DFT results

Formula	Symmetry	System	Method	Remark	Result
pair of neutral Ne and Sr atoms in vacuum	-	lowest state identified, atoms colliding head-on, vs. initial relative kinetic energy	scalar-relativistic Hartree-Fock	not checked against measurements	internuclear separation at closest approach for E = 1 eV 2.189 Å; internuclear separation at closest approach for E = 3 eV 1.853 Å; internuclear separation at closest approach for E = 10 eV 1.533 Å; internuclear separation at closest approach for E = 30 eV 1.233 Å; internuclear separation at closest approach for E = 100 eV 0.913 Å; internuclear separation at closest approach for E = 300 eV 0.685 Å
Mn-doped monoclinic ZrO₂ (P21/c) with Mn on 6.25% of cation sites and charge-compensating vacancies on 3.12% of O sites	-	0 GPa, Zr₃₀Mn₂O₆₂ quasirandom supercell, single configuration	r2SCAN+rVV10	not checked against measurements	shortest edge length of the pseudo-cubic unit cell 5.140 Å; intermediate pseudocubic lattice parameter 5.217 Å; largest pseudocubic lattice parameter 5.300 Å
Cl-covered Si(001)-2×1, with one Ge atom just under the site	-	reaction SiH4(g) + Cl* → H* + SiH3Cl(g) (exchange with a surface group; the two bonds swap partners) at a surface Si atom, 2.36 nm² cell	RPBE//r2SCAN+rVV10	not checked against measurements; includes a rearrangement after desorption	energy cost of desorbing the gaseous product from the surface -1.03 eV
NH₂-terminated α-cristobalite SiO₂(101) surface (4.9 groups per nm²)	-	reaction N-H* + Hf(NEtMe)4 → N-Hf(NEtMe)3* + HNEtMe (first ligand exchange), surface supercell of 1.63 nm²	HSE06-D3(BJ)//r2SCAN+rVV10	r2SCAN+rVV10 missed its lab check on barriers; the surface is metastable, as it has a lower form	activation energy from the adsorbed state 0.62 eV; saddle-point energy relative to the separated reactants -0.41 eV; Ea,rev (from adsorbed products) 0.54 eV; energetic span δE, max(Ej − Ei) with state j after state i, desorption included 0.62 eV
3C-SiC	F-43m	Cd on Si's site	r²SCAN	-	cadmium Bader net charge at a total defect charge of 0 0.78 e; cadmium Bader net charge at a total defect charge of -1 0.75 e; cadmium Bader net charge at a total defect charge of -2 0.72 e
alpha-Al₂O₃	-	La dopant on an Al site, neutral, La relaxed off-center, defect concentration 1 × 10²⁰ cm⁻³	HSE06 (partly with r2SCAN force constants) + T-matrix and Boltzmann transport	the same calculation in r2SCAN missed its lab check	avg. phonon-defect scattering rate (ΔM only, f = 2 THz) 1.9 ns⁻¹; avg. phonon-defect scattering rate (ΔM only, f = 3 THz) 20 ns⁻¹; avg. phonon-defect scattering rate (ΔM only, f = 4 THz) 240 ns⁻¹; avg. phonon-defect scattering rate (ΔM only, f = 6 THz) 110 ns⁻¹; avg. phonon-defect scattering rate (ΔM only, f = 8 THz) 73 ns⁻¹; avg. phonon-defect scattering rate (ΔM only, f = 12 THz) 42 ns⁻¹
zinc-blende BN	-	antisite N on the B sublattice, lowest-energy configuration for each charge state	r²SCAN	not checked against measurements	defect relaxation volume for q = 0 2.0 Å3; biaxial strain coefficient of the formation energy, (001) plane, tensile strain positive, charge state q = 0 -76 meV/%; dE_f/dε for uniaxial stress ∥ [110] (ε > 0 in tension, q = 0, min. over orientations) -137 meV/%; maximum ∂E_form/∂ε over orientations, uniaxial tension along [110] with lateral relaxation, charge state 0 61 meV/%
wurtzite AlN	P63mc	P on Al's site, charge -3, spin 1/2, about C1 symmetry, nucleus: P with 1 N at 1.81 Å and 3 Al at 2.43 to 2.55 Å, part of the defect and with the most spin	PBEsol on HSE06 geometries	this charge is never the stable one	site spin magnetisation (Voronoi-cell integration) 0.469 electrons
beta-Si₃N₄	P6₃/m	interstitial O atom complexed with a C dopant on a N site, charge -1, on the N site with 3 Si at 1.73 to 1.74 Å, atom: Si with 3 N at 1.72 to 1.74 Å and 1 C at 1.84 Å, 1.8 Å from the defect	PBEsol ΔSCF on r2SCAN geometries	such values missed their lab check; the frozen core may make Si's shifts 10 to 20% too large	Si 2p core-level shift relative to the perfect crystal -1.18 eV
gas-phase dissociative electron attachment e⁻ + PdCp(OH) → PdCp⁻ (rearranged) + OH	-	-	r2SCAN-D4//ωB97X-D3(BJ)	not checked against measurements; a ground state's spin is unsure	thermodynamic threshold energy at 0 K 1.70 eV
amorphous ZrO2 on amorphous Al2O3	-	Al atom (bonded to 4 O at 1.71 to 1.78 Å; 0.2 Å into the amorphous Al2O3 from the interface) in a stack	r2SCAN ΔSCF on HSE06 geometries	atoms' shifts narrowly missed their lab check; one small model of the interface; the frozen core made Al's shifts 12% off in test molecules	Al 2p BE shift (reference: mean peak position inside the amorphous Al₂O₃ film) -0.61 eV
freestanding 1T-SnS₂ monolayer with one F adatom	-	-	rev-vdW-DF2	-	stable charge state at midgap Fermi level 1 e
single Ag adatom on a 3% biaxially compressed Ag(111) surface	-	-	RPBE	not checked against measurements	adatom migration barrier for hopping in the most favourable direction 0.039 eV
gaseous PbCl	-	name: lead monochloride	binary-encounter-Bethe (BEB) theory on Hartree-Fock orbitals with an ωB97M-V threshold	not checked against measurements; too low, as an outer core shell is left out	ionization rate constant Kiz for Maxwellian electrons at Te = 2 eV 7.1e-16 m³/s; ionization rate constant Kiz for Maxwellian electrons at Te = 3 eV 3.9e-15 m³/s; ionization rate constant Kiz for Maxwellian electrons at Te = 5 eV 1.9e-14 m³/s; ionization rate constant Kiz for Maxwellian electrons at Te = 10 eV 7.5e-14 m³/s
amorphous InGaZnO₄ cooled from the melt at 3 K/ps	-	H atom (neighbours Ga at 1.67 Å (which has 3 O), Zn at 1.97 Å (3 O), In at 2.27 Å (4 O); nearest O at 2.70 and 2.80 Å) at an O vacancy holding two H (charge +2; as one H on metal and a hydroxyl; the missing O was bonded to 2 In, 1 Ga and 1 Zn; nearest metals Ga at 1.9 Å, Zn at 2.1 Å, In at 2.3 Å, In at 2.5 Å and Zn at 3.3 Å)	LAK on r2SCAN geometries	such values missed their lab check, which had only other elements; a learned potential made the glass	²H quadrupolar coupling constant (C_Q) 0.052 MHz; EFG asymmetry parameter η 0.35
wz-GaN with a cation-site Yb concentration of 16.7%	-	zero external stress, single Ga₄₀Yb₈N₄₈ SQS cell, lowest-lying free (unconstrained) switching path found, 48-f.u. cell	HSE06 on r2SCAN+rVV10 geometries	4f levels left out	calculated band gap (at the transition state) 2.93 eV
gas-phase reaction Ti(nPr)4 → TiH(nPr)3 + propene	-	-	transition-state theory on CCSD(T)//ωB97M-V	not checked against measurements; the saddle lies below the separated products	common logarithm of the unimolecular rate coefficient in the high-pressure limit (s⁻¹), 200 °C -0.1; common logarithm of the unimolecular rate coefficient in the high-pressure limit (s⁻¹), 300 °C 2.1; common logarithm of the unimolecular rate coefficient in the high-pressure limit (s⁻¹), 400 °C 3.7
free-standing ZrO₂ slab (parent phase: polar orthorhombic Pca21, orientation: (111), cation layers: 5)	-	1 N on O sites at the positive face and as many added H⁺ at the negative face per 46 Å² cell, polar c axis	r2SCAN+rVV10	not checked against measurements	mean bond distance from O to its 2 nearest-neighbor cations at the surface the polarization points away from 2.01 Å; average Bader charge of O bonded to 2 cations at the negative polar face -1.28 e; mean bond distance from O to its 3 nearest-neighbor cations at the surface the polarization points away from 2.16 Å; average Bader charge of O bonded to 3 cations at the negative polar face -1.34 e; mean bond distance from O to its 4 nearest-neighbor cations at the surface the polarization points away from 2.19 Å; average Bader charge of O bonded to 4 cations at the negative polar face -1.34 e
the gas-phase dissociative ionization e⁻ + CoF(CO)2 → CoF(CO) + CO⁺ + 2 e⁻	-	-	ωB97M-V//ωB97X-D3(BJ)	not checked against measurements	thermodynamic threshold energy at 0 K 14.97 eV
hydroxylated β-Ga2O3(010), with 5.8 terminal OH and 5.8 bridging OH per nm², after adsorbing 1.5 HF per nm²	-	reaction HF(g) → HF(surface, split or whole), 1.37 nm² cell	RPBE//r2SCAN+rVV10	not checked against measurements	coverage-averaged reaction energy, 0 → this coverage -0.74 eV; incremental reaction energy, averaged from 0.7 per nm² up to this coverage -0.71 eV
Si–H bond scission (SiH* → H* + Si*) on Si-terminated C54-TiSi₂(111)	-	-	RPBE//rev-vdW-DF2	not checked against measurements; the surface itself rearranges	reaction energy for separately adsorbed reactants and products -0.07 eV
amorphous multicomponent oxide with In, Ga and Zn cations in a mole ratio of 2:3:1	-	Ga atom (with a share of the trapped electrons; neighbours O at 1.89, 1.90 and 1.93 Å; nearest metal In at 2.60 Å; 2.55 Å from the defect) at interstitial H (charge -1; as a hydroxyl; nearest metals Ga at 2.5 Å, In at 2.5 Å, Ga at 2.6 Å, Ga at 3.0 Å and Ga at 3.0 Å)	r²SCAN	such values missed their lab check; a learned potential made the glass; it may ionize in a larger cell; metals trap two of the electrons, and in HSE06 such forms are almost never as stable as charge +1	⁷¹Ga C_Q 27.6 MHz; EFG asymmetry parameter η 0.09
amorphous multicomponent oxide with In, Ga and Zn cations in a mole ratio of 1:1:4	-	O atom (bonded to 1 In and 3 Zn; 3.04 Å from the defect) at an O vacancy holding one H (charge -1; as H on metal; the missing O was bonded to 4 Zn; nearest metals Zn at 1.1 Å, Zn at 1.6 Å, Zn at 2.2 Å, Zn at 3.2 Å and Zn at 3.3 Å)	r²SCAN	such values missed their lab check; a learned potential made the glass; metals trap two of the electrons, and in HSE06 such forms are almost never as stable as charge +1; includes a lasting rearrangement of the glass	NQCC C_Q for ¹⁷O 2.63 MHz; EFG asymmetry parameter η 0.87
hydroxyl-covered wurtzite-type ZnO(0001) bearing 5.6 bridge-bonded OH groups per square nanometer	-	surface Zn atom (bonded to 3 O, and to Cl of the adsorbate; 1.4 Å below the adsorbate-free surface's top heavy atom; one of 3 alike) beside reacted BCl3 (split into BCl (on O) and 2 × Cl (on Zn)), θ = 0.92 nm⁻²	HSE06 ΔSCF on r2SCAN+rVV10 geometries	its lab check passed, but had no case like this; the slab has an unscreened polarization field; the slab's own field lowers the top's lines by roughly 0.2 eV against the substrate's; its calibration, in a metal, may not carry over; other products may be lower	Zn 2p3/2 core ionization energy (relative to the vacuum level of the surface with no adsorbate, calibrated using one experimental peak) 1024.54 eV
the reaction IrCl(CO)3* + SiI3* → Ir(CO)3* + SiClI3* on Si-terminated IrSi(011) (axes b < a < c)	-	-	optB88-vdW//rev-vdW-DF2	the same calculation in rev-vdW-DF2 missed its lab check; further bonds break past the saddle	energy barrier measured from the isolated adsorbed reactants 0.99 eV
aqueous reaction of HCl with Si(NH₂)₃–NHSiH₃ (a molecular model of silicon nitride) to cleave the Si–N linkage	-	3 extra explicit H2O, [preassociated etchant] = 1 M, associative mechanism	LC-ωPBE-D3(BJ)/SMD//B3LYP-D4	this method missed its lab check; the change with temperature is unreliable; probably overstates the barrier, as another protonated group would leave first; ωB97M-V's Si-N barriers are far below those from measured etch rates	base-10 logarithm of the per-bond Eyring rate in s⁻¹ at 80 °C and a pre-associated etchant concentration of 1 mol L⁻¹ -7.9
bare Al(111) following fluorine adsorption, 3.6 × 10¹⁴ cm⁻² F added	-	removal of one surface atom as AlF(g), cell area 0.83 nm²	rev-vdW-DF2//r2SCAN+rVV10	not checked against measurements; a rebuilt layer, which a real surface needn't reach; an upper bound	lowest removal energy found among the sites, with any ligands supplied by the surface 1.90 eV
SrPdSi	P213	r2SCAN structure	LAK + Boltzmann transport with a constant mean free path	the same calculation in r2SCAN missed its lab check	295 K Hall concentration (unsigned, from the mean Hall coefficient) 0.529 ×10²² cm⁻³; ratio of Hall mobility to mean free path (in nm) at 295 K 2.84 cm2/V·s
amorphous In-Ga-Zn oxide (In:Ga:Zn = 1:3:2)	-	O atom (bonded to 3 Ga and 1 Zn; 3.13 Å from the defect) at an O vacancy (charge +2; the missing O was bonded to 2 In and 1 Zn; nearest metals In at 2.2 Å, In at 2.5 Å, Zn at 2.7 Å, Ga at 3.4 Å and Ga at 3.5 Å)	r²SCAN	not checked against measurements; a learned potential made the glass; includes a lasting rearrangement of the glass; without the cell's charged background, about 0.2 eV higher per unit of positive charge; with the core hole its sign may differ	O 1s binding energy shift in the initial-state approximation, relative to the O mean in the pristine film 0.20 eV; initial-state oxygen 1s core-electron binding energy minus that of the same atom without the defect 0.26 eV
an isolated pair of neutral Kr and Tc atoms	-	lowest electronic state found, classical scattering by the repulsive part of the potential, Tc striking Kr at rest, by laboratory energy	scalar-relativistic r2SCAN	not checked against measurements	cross-section for nuclear stopping at an energy of 217 eV 516 eV Å²; cross-section for nuclear stopping at an energy of 651 eV 977 eV Å²; cross-section for nuclear stopping at an energy of 2168 eV 1760 eV Å²; cross-section for nuclear stopping at an energy of 6505 eV 2750 eV Å²
Be/Hf co-substituted wurtzite AlN with cation-site fractions of 25% Be and 25% Hf	-	zero stress, one Al₂₄Be₁₂Hf₁₂N₄₈ special quasirandom structure (SQS), single-domain	r²SCAN	not checked against measurements	33 component of the piezoelectric stress tensor e 3.00 C/m²; 31 component of the piezoelectric stress tensor e -0.47 C/m²; 15 component of the piezoelectric stress tensor e 0.01 C/m²; e31,eff of a substrate-clamped thin film -1.95 C/m²
HfSiO₄	I4₁/amd	N dopant on an O site, charge 0, Cs symmetry, atom: the defect's N, with 1 Si and 2 Hf as neighbours	r²SCAN	-	on-site IFC along the stiffest principal axis (rest of the lattice fixed) 41.4 eV/Å²; middle eigenvalue of the on-site force-constant matrix with all other atoms held fixed 12.3 eV/Å²; smallest eigenvalue of the on-site force-constant matrix with all other atoms held fixed 6.38 eV/Å²